Within r²SCAN ΔSCF on r²SCAN+rVV10 geometries, a C atom (in a molecule with no bond to the surface; bonded to 3 F and C) of intact adsorbed CF3COOH on TMS-functionalized α-cristobalite SiO2(101) with 2.4 O-TMS and 2.4 OH per nm² (coverage 0.61 per nm²) (remark: not checked against measurements; one of several forms of this termination; at best metastable, as a reacted form is lower) is found to have a C 1s binding energy shift relative to C bonded to 3 F and C in gas-phase CF3COOH of -1.23 eV, an initial-state contribution to the C 1s core-level shift relative to C bonded to 3 F and C in gas-phase CF3COOH of -0.34 eV and a core-hole screening contribution to the C 1s binding energy shift with respect to C bound to 3 F and another C in gaseous CF3COOH of -0.89 eV.
Within HSE06, a Ge vacancy near the interface of SiO2 on Si0.5Ge0.5(001) strained to Si (6.2 Å into the Si0.5Ge0.5 from interface 2, at a site bonded to 2 Ge + 2 Si) (remark: one site in one model) is found to have a spin-only total magnetic moment of the supercell, charge state +1 of 1 μB, a shortest Si–Ge separation across the vacancy, charge state +1 of 2.94 Å and a Hirshfeld spin population of the most spin-polarized atom, Si, charge state +1 of 0.47 μB.
Within HSE06, the point defect Rh_Sn in rutile SnO2 (P4_2/mnm) (charge +1, spin 1, about D2h symmetry, nucleus: Rh with 6 O at 1.94 to 1.96 Å, part of the defect and with the most spin) is found to have a spin-up minus spin-down electron count in the atom's Voronoi cell of 1.167 electrons, a s-orbital spin population in the atom's PAW sphere of 0.004 electrons, a site-projected net spin of p character (PAW sphere) of 0.001 electrons, a d-projected spin magnetization within the atom's PAW sphere of 1.163 electrons and a f-orbital spin population in the atom's PAW sphere of -0.001 electrons.
Within B2GP-PLYP-D3(BJ)//ωB97X-D3(BJ), the gas-phase DEA channel ScCl2(NiPr2) + e⁻ → ScCl2 + NiPr2⁻ (remark: not checked against measurements) is found to have a thermodynamic threshold energy at 0 K of 3.54 eV.